1. PbCl2, sheet, two layers, parallel, Cl over Cl: DFT-PBEsol ionisation energy 7.38 eV
2. rhombohedral ordered AlP₀.₅Sb₀.₅ (space group R3m, #160): DFT-PBE atomic volume 25.3 Å^3/atom
3. C15 ZrFe₂: DFT-PBEsol cell parameter a 6.918 Å, ρ 8.141 g cm⁻³, average nearest-neighbor distance 2.587 Å, mean bond length at the Zr site for 16-fold coordination 2.900 Å; vs measured: a = 7.065 Å (C15), density = 7.7 g/cm³
4. tetragonal ordered MgTe₀.₅Se₀.₅ (space group P4/nmm, #129), 2/2 superlattice: DFT-PBEsol E_form -1.06 eV/atom
5. monoclinic ZrWSn₂Se₄S₄ (space group P2, #3), 2/2 superlattice: DFT (r2SCAN) ρ 5.245 g cm⁻³, average nearest-neighbor distance 2.526 Å, cell parameter a 7.322 Å, b-axis lattice constant 7.626 Å, cell length c 10.85 Å, angle β between the conventional lattice vectors a and c 91.13 deg
6. RbCuS2 (space group Cmcm): PET-OMAD-S (machine-learned potential) atomic volume 30.9 Å^3/atom
7. orthorhombic TiWO₄ (space group Cmmm, #65), 1/1 superlattice: DFT (r2SCAN) calculated E_gap 0.00 eV
8. trigonal GaAlNAs (space group P3m1, #156): DFT-PBE cell parameter a 3.619 Å, cell length c 6.035 Å, ρ 4.503 g cm⁻³, average nearest-neighbor distance 2.077 Å, mean shortest distance from Al to any other atom 1.888 Å
9. tetragonal LaCo₂Ge₂ (space group I4/mmm, #139): vdW-DF-C09 atomic volume 16.7 Å^3/atom
10. monoclinic CuNiInSb (space group P2₁, #4), 2/2 superlattice: DFT-PBE ρ 8.286 g cm⁻³, average nearest-neighbor distance 2.589 Å, cell parameter a 6.720 Å, b-axis lattice constant 5.164 Å, cell length c 8.330 Å, angle β between the conventional lattice vectors a and c 95.65 deg
11. orthorhombic NaAgCl₂ (space group Pmmm, #47), 3/3 superlattice: DFT (r2SCAN) average ε∞ 3.359, mean long-wavelength refractive index 1.833
12. ordered In₀.₅Ga₀.₅Se₀.₅Te₀.₅, freestanding sheet, bilayer, 180° twist, Te on top of Se: r²SCAN+D3(BJ) (remark: doubtful) ionisation energy 6.01 eV
13. CdBr₂, freestanding sheet, double layer, interlayer rotation 180°, Br–Br eclipsed across the interface: hybrid DFT (HSE06) calculated Eg^dir 4.327 eV
14. ZrSSe, sheet, two layers, parallel, S over Se: HSE06@PBE calculated E_gap 1.36 eV
15. NbS₂, freestanding sheet, double layer, interlayer rotation 180°, S–S eclipsed across the interface: SCAN density of states within about 0.2 eV of the Fermi energy 0.544 states/eV per atom
16. NbNBr, freestanding sheet, double layer, interlayer rotation 180°, Br–Br eclipsed across the interface: PBE+D3(BJ) density of states within about 0.2 eV of the Fermi energy 1.260 states/eV per atom, interlayer binding energy of the bilayer 0.479 J/m²